Simulation summary

We ran r2SCAN+rVV10 on FrCs₂Bi (Fm3̄m, #225) and found that its net magnetic moment is 0.00 μB/atom.
When Cd(OH)2 (Cmc21) is calculated with DFT-HSE06, the calculated least direct gap is 3.24 eV.